Simulation summary

Ga₂TaBiO₈ (Cmmm, #65) by PBEsol (remark: without LO-TO splitting) -> highest zone-center phonon 799 cm⁻¹